With DFT-r2SCAN, we obtain for monoclinic Pt6 Si5 (No. 11) (uniaxial [010] strain of -2%) a longest Pt bond length in the first coordination shell of 3.017 angstrom and an average Poisson strain of 0.680 %.

With rigid-ion Morse (force field), we obtain for TiSiO4 (I-4) a longitudinal wave speed c_L in a polycrystal of 8.934 km/s, a v_t (polycrystal) of 4.216 km/s and a θ_D from elastic constants of 520.2 K.

With DFT-PBE, we obtain for AgLiO (P63/mmc) a calculated density of 6.187 g/cm^3, a mean NN distance of 2.142 angstrom, a cell parameter a of 3.236 angstrom, a c lattice constant of 7.743 angstrom and a ⟨d_NN⟩ (Ag site, 12-fold coordination) of 2.690 angstrom.

Calculations on rhombohedral ordered Hf₀.₅Zr₀.₅O₂ (No. 166) (6 GPa) with DFT-r2SCAN yield a V/N of 11 Å3/atom.

With DFT (LDA), we obtain for In3AlN4 (Pm) (-1% uniaxial strain along [100]) a direction-averaged hole mass m_h (harmonic mean) of 0.197 m0.

Calculations on ZrS2 (I41/amd) with MACE-MPA-0 (machine-learned potential) (remark: doubtful: it includes the strain energy of another functional's geometry) yield a structural energy difference relative to the Fm-3m form of -136.4 meV atom⁻¹.

With rev-vdW-DF2, we obtain for monoclinic Hf1 Si1 Ta1 Zr1 (No. 6) a V/N of 19 Å3/atom.

Calculations on monoclinic Fe1 O7 Rb3 Si2 (No. 15) with PBE+U yield a V/N of 18 Å3/atom.